Computed values

With r2SCAN+U+rVV10, we obtain for F8Ge2Mo in P-1 an effective mass of electrons of 8.90 m_0.
With r²SCAN, we obtain for AlBaSnZn2 in I4mm a shortest Zn–Al distance of 2.64 Å, a shortest Zn–Sn distance of 2.78 Å and a shortest Ba–Zn distance of 3.52 Å.